First-principles data

## amorphous InGaZnO4 of low density (4.75 g/cm³), Ga atom (bonded to 4 O; 3.70 Å from the defect) at an O vacancy holding two H (charge 0; as two H on metals; the missing O was bonded to 1 In, 1 Ga and 1 Zn; nearest metals Ga at 2.0 Å, Zn at 2.2 Å, In at 2.2 Å, Ga at 3.0 Å and Zn at 3.7 Å)
DFT (r2SCAN) results
remark: not checked against measurements; a learned potential made the glass; with the core hole its sign may differ
initial-state Ga 1s binding-energy shift (relative to its element's mean in the defect-free film): -0.09 eV
initial-state Ga 1s binding-energy shift (relative to the same atom without the defect): 0.06 eV

## the reaction N2H4* → 2 NH2* on Ru(0001) precovered with 1.3 (Cp) per nm², 1.59 nm² cell
rev-vdW-DF2 results
remark: this method missed its lab check on clean surfaces' barriers; any barrier to entering the layer is left out
energy of the transition state relative to the gas-phase reactant: -1.14 eV

## c-BAs, Si_{i} defect, charge state +2, free-carrier scattering neglected, defect concentration 1 × 10²⁰ cm⁻³
PBEsol (partly with r2SCAN force constants) + T-matrix and Boltzmann transport results
remark: the same calculation in r2SCAN missed its lab check on dopants that give free carriers; from a small supercell, whose images affect the defect strongly
mean phonon-defect scattering rate (1.5 THz): 0.29 ns⁻¹
mean phonon-defect scattering rate (2 THz): 1.1 ns⁻¹
mean phonon-defect scattering rate (3 THz): 10 ns⁻¹
mean phonon-defect scattering rate (4 THz): 95 ns⁻¹
mean phonon-defect scattering rate (6 THz): 130 ns⁻¹
mean phonon-defect scattering rate (8 THz): 69 ns⁻¹

## diamond cubic Si, Te_{Si}-V_{Si} pair, charge -1, spin 1/2, about Cs symmetry, nucleus: Si with 3 Si at 2.36 to 2.40 Å, with the most spin, mean of 2 alike
hybrid DFT (HSE06) results
net spin on the atom (in its Voronoi cell): 0.245 electrons
net s spin on the atom (in its PAW sphere): 0.039 electrons
net p spin on the atom (in its PAW sphere): 0.075 electrons

## η2-CuAl, b < c < a
r2SCAN + Boltzmann transport with electron-phonon scattering results
remark: this method missed its lab check on Hall coefficients for a constant mean free path
ordinary weak-field Hall coefficient at 295 K (negative if electron-like) (averaged over directions): 0.746 ×10⁻¹⁰ m³/C
phonon-limited Hall mobility at 295 K (from the means over directions): 16 cm²/(V s)

## SiHBr3 adsorbed on Si-terminated hexagonal MoSi2(10-11)
optB88-vdW//rev-vdW-DF2 results
remark: the same calculation in rev-vdW-DF2 missed its lab check
adsorption energy (negative if bound): -0.63 eV
formation energy (against HBr(g), SiH4(g) and H2(g)): -3.00 eV

## the gas-phase reaction AlH2(iBu) → AlH3 + Me2C=CH2
CCSD(T)//PBE0-D3(BJ) results
remark: not checked against measurements
reaction enthalpy at 298 K: 99.3 kJ/mol

## low quartz (SiO2), As_{Si}-H_{i} pair, charge 0, C1 symmetry, atom: the defect's H, with 1 O as neighbours
DFT (r2SCAN) results
distance H···O (to the nearest acceptor that the O-H faces): 1.74 Å
distance O···O (to the nearest acceptor that the O-H faces): 2.69 Å
angle O-H···O (to the nearest acceptor that the O-H faces): 164 degrees

## α-Si3N4, vanadium-on-Si substitution, 6c Wyckoff site, 4 N neighbors, mean distance 1.74 Å
hybrid DFT (HSE06) results
remark: this method missed its lab check on levels
emission width at 300 K (electron capture at charge 0): 0.69 eV

## precursor complex in the gas-phase ligand metathesis of WF6 with Al(C2H5)3 giving W(C2H5)F5 and Al(C2H5)2F, singlet spin state
r2SCAN-D4//ωB97X-D3(BJ) results
remark: not checked against measurements
enthalpy at 298 K relative to the separated reactants: -22.6 kJ/mol

## the gas-phase dissociative electron attachment e⁻ + RhClBr → RhBr⁻ + Cl
PBE0-D3(BJ)//ωB97X-D3(BJ) results
remark: not checked against measurements
thermochemical threshold energy at 0 K: 1.60 eV

## monoclinic ZrO2 [P2_1/c, no. 14], H_{i} defect, net spin moment: 1 μB for charge 0, 0 μB for charge -1, metastable defect configuration for charge 0
DFT (r2SCAN) results
remark: one charge is never the lowest (negative U); the host also self-traps holes; such barriers missed their lab check, and real ones can be far lower
Marcus capture barrier (hole capture at charge -1): 0.01 eV

## clean (100)-oriented TiN surface, reaction MoF6 → MoF5* + F* at a full inhibitor layer of acetylacetone (enol) (bound by Hacac → C5H7O2* + ½ H2; 3.4 per nm²), less one molecule per cell,, lateral cell area 1.78 nm², under 10 Pa of gas
transition-state theory on optB88-vdW//r2SCAN+rVV10 results
remark: not checked against measurements; its electronic state is in doubt; other bonds change too; with estimated vibrations
Arrhenius activation energy of the reaction from the adsorbed state (400 °C): 0.21 eV
log10 of the rate constant of the reaction from the adsorbed state in s⁻¹ (400 °C): 11.7
log10 of the reverse rate constant in s⁻¹ (400 °C): 9.2
log10 of the forward rate per site in s⁻¹, ignoring the reverse reaction (400 °C): 4.1

## B solute at a symmetric Σ11 (332)/[1-10] tilt boundary in BCC Mo, at interstitial sites, 4.3 atoms nm⁻² of solute
r2SCAN + Landauer transport results
remark: this method missed its lab check on pure metals' clean boundaries; may not be converged
specific resistance added to the clean boundary's: 0.155 fΩ m²
specific resistance: 1.07 fΩ m²
mean electron reflection probability: 56.3 %
Landauer conductance per area: 0.5262 ×10¹⁵ S/m²

## electron-induced dipolar dissociation of gaseous CrBr3 into Br⁻ and CrBr2⁺
CCSD(T)//ωB97X-D3(BJ) results
remark: not checked against measurements; some of this molecule's thresholds have a large triples correction
thermochemical threshold energy at 0 K: 8.38 eV

## an isolated pair of neutral H and Br atoms, lowest electronic state found
scalar-relativistic r2SCAN results
highest occupied orbital energy (0.6 Å apart): -8.45 eV
highest occupied orbital energy (0.7 Å apart): -8.27 eV
highest occupied orbital energy (0.8 Å apart): -8.15 eV
highest occupied orbital energy (0.9 Å apart): -8.07 eV
highest occupied orbital energy (1 Å apart): -7.99 eV
highest occupied orbital energy (1.1 Å apart): -7.93 eV

## gaseous SnCl3(NC4H8), name: trichloro(pyrrolidino)tin
ωB97M-V//ωB97X-D3(BJ) results
remark: not checked against measurements; the ion is at best metastable
adiabatic ionization energy: 7.98 eV

## LaLuO3 [Pnma]
DFT-PBEsol results
static dielectric constant (at 0 K): 30.9

## the gas-phase dissociative ionization e⁻ + Ru(acac)3 → Ru(acac)2⁺ + acac + 2 e⁻, acac: acetylacetonato
B2GP-PLYP-D3(BJ)//ωB97X-D3(BJ) results
remark: not checked against measurements
thermochemical threshold energy at 0 K: 9.75 eV

## individual ruthenium atom adsorbed on the (110) surface of tungsten under an equibiaxial compressive strain of 3%
r2SCAN+rVV10 results
distance to the nearest W atom (at its lowest site): 2.40 Å
height above the clean surface's outermost atom (at its lowest site): 1.85 Å
Bader charge (at its lowest site): -0.60 e
magnitude of its Hirshfeld spin moment (at its lowest site): 0.00 μB

## Si2N2O (amorphous), one H2O molecule, deepest energy well in a single cell, centered 3.14 Å from the closest atom of the undisturbed matrix, with a closest contact of 2.48 Å between H and N
r2SCAN+rVV10 results
remark: not checked against measurements; a learned potential made the glass; for the intact gas, which may also react with the glass
solution energy (from the free gas, negative if bound): -0.64 eV
zero-point correction to the solution energy: 0.05 eV

## hydroxyl-covered anatase TiO2(001) with a terminal OH density of 4.7 × 10¹⁴ cm⁻², F atom (in C2F3O2; bonded to C; one of 3 alike) of the adsorbed product of the step OH* + CF3COOH → O2CCF3* + H2O, surface concentration Γ = 0.78 nm⁻²
HSE06 ΔSCF on r2SCAN+rVV10 geometries results
remark: not checked against measurements; the real surface's full reconstruction is left out; the product may have lower forms
core-level F 1s binding-energy shift (relative to F bonded to C in gaseous CF3COOH): -1.19 eV

## initially unpassivated copper (110) surface with chlorine adsorbed to an areal density of 11.2 atoms/nm², 0.72 nm² supercell
r2SCAN+rVV10 results
remark: a rebuilt layer, which a real surface needn't reach; this method missed its lab check on level shifts
work function: 6.08 eV
change in work function from the unmodified surface: 1.54 eV

## initially clean amorphous HfO2 after adsorption of 7.5 HBr/nm², 1.20 nm² supercell
RPBE//r2SCAN+rVV10 results
remark: a rebuilt layer, which a real surface needn't reach; one patch of a glass that a learned potential made
shift of the vacuum level from the unmodified surface (against the potential deep in the slab): 1.16 eV

## NiSi [Pnma, no. 62], randomly placed Ni atoms on Si sites, defect-to-lattice-site ratio 6.2:100, corresponding to 12% of the silicon positions
DFT-PBEsol results
remark: many defects may have changed form on relaxing; a cell changed shape, which a film might not allow; not fully relaxed
typical distance from Si to the nearest Si: 2.57 Å
typical distance from Si to the nearest Ni: 2.26 Å
typical distance from Ni to the nearest Ni: 2.50 Å

## gaseous ClNO⁺, doublet, in loosely held pieces, cation of: nitrosyl chloride
ωB97X-D3(BJ) results
zero-point energy: 0.177 eV

## the reaction NH* + O* → OH* + N* on Si-terminated IrSi(011) (axes b < a < c)
rev-vdW-DF2 results
remark: this method missed its lab check
activation barrier from the separately adsorbed reactants: 0.15 eV

## a-In2O3, O atom (of a hydroxyl; neighbours In at 2.10 Å (which has 4 O), In at 2.13 Å (5 O); H at 0.983 Å; 0.98 Å from the defect) at interstitial H (charge +1; as a hydroxyl; nearest metals In at 2.7 Å, In at 2.8 Å, In at 3.1 Å, In at 3.2 Å and In at 3.2 Å), 1 eV broadening applied, energy calibrant: measured ZnO peak
r2SCAN with a full core hole results
remark: not checked against measurements; a learned potential made the glass; includes a lasting rearrangement of the glass
peak cross-section of the O K-edge absorption (1st of 3 peaks): 0.69 Mb
peak cross-section of the O K-edge absorption (2nd of 3 peaks): 1.49 Mb
peak cross-section of the O K-edge absorption (3rd of 3 peaks): 0.55 Mb

## reaction Al(CH3CH(CH2)CH3)3* + Ti(N(CH3)2)2Cl2* → Al(CH3CH(CH2)CH3)3Cl* + Ti(N(CH3)2)2Cl* on Al-terminated γ-TiAl(110)
harmonic transition-state theory on r2SCAN+rVV10//rev-vdW-DF2 results
remark: the same calculation in rev-vdW-DF2 missed its lab check on barriers; the slab's lower magnetic state isn't used
log10 of the forward rate constant in s⁻¹ (200 °C, per site at unit coverages): 6.3
log10 of the forward rate constant in s⁻¹ (300 °C, per site at unit coverages): 7.7
log10 of the forward rate constant in s⁻¹ (400 °C, per site at unit coverages): 8.7
log10 of the backward rate constant in s⁻¹ (300 °C, per site at unit coverages): 6.8

## amorphous In-Zn oxide (In:Zn = 1:3), Zn atom (neighbours O at 1.98, 1.98 and 2.06 Å; H at 1.64 Å; nearest metal Zn at 2.88 Å; 1.64 Å from the defect) at an O vacancy holding two H (charge 0; as two H on metals; the missing O was bonded to 1 In and 3 Zn; nearest metals Zn at 2.1 Å, Zn at 2.1 Å, Zn at 2.3 Å, In at 2.3 Å and Zn at 3.2 Å)
LAK ΔSCF on r2SCAN geometries results
remark: not checked against measurements; a learned potential made the glass
core-level Zn 2p binding-energy shift (relative to its element's mean in the defect-free film): 0.35 eV

## substrate-free alpha-Al2O3 film (R-3c corundum) with (11-20) orientation and 6 layers of cations, atomic oxygen chemisorbed as peroxide, 1 per side in each 36 Å² surface cell, axes of the 4.8 × 4.8 × 13.0 Å cell
r2SCAN+rVV10 results
remark: not checked against measurements; the k-mesh can miss a band edge
ionisation energy (mean of both faces): 7.65 eV
electron affinity (mean of both faces): 3.34 eV
theoretical band gap (counting any surface states): 4.32 eV

## gaseous Rh(NH2)(chd), name: amido(1,3-cyclohexadiene)rhodium
binary-encounter-Bethe (BEB) theory on Hartree-Fock orbitals with an ωB97M-V threshold results
remark: not checked against measurements; Hartree-Fock's electronic state may differ from DFT's
total electron-impact ionization cross section at 50 eV: 20.8 Å²
total electron-impact ionization cross section at 70 eV: 22.1 Å²
total electron-impact ionization cross section at 100 eV: 21.7 Å²
total electron-impact ionization cross section at 200 eV: 17.5 Å²
total electron-impact ionization cross section at 500 eV: 10.4 Å²
total electron-impact ionization cross section at 1000 eV: 6.34 Å²